Si(111):H with one H on every atop site, band of the Si-H stretch of SiH bonded to three Si (9 modes per cell), lateral cell size 1.2 nm²
functional: DFT (PBEsol)
intensity-weighted band centre (harmonic): 2094 cm^-1

α-cristobalite SiO₂(101) surface with 4.9 single silanol groups per nm², band of the antisymmetric C-H stretch of CH2 bonded to C and Si (mixed with the antisymmetric C-H stretch of CH2 bonded to two C; one mode per cell) at the reacting site after the step O-H* + Si(nPr)Cl3 → O-Si(nPr)Cl2* + HCl, lateral cell size 1.6 nm²
functional: r2SCAN+rVV10
remark: such values missed their lab check in r2SCAN+rVV10; the product may have lower forms
harmonic vibrational wavenumber ν̃: 3038 cm^-1
ν_anh (Morse estimate): 2909 cm^-1
harmonic freq. (deuterated, H → D): 2250 cm^-1